First-principles data

Within r2SCAN, hexagonal LaLiNi (101̄0) [P6̄2m] (alternative slab cut, spin polarization off) is found to have a surface energy per unit area of 0.76 J m-2.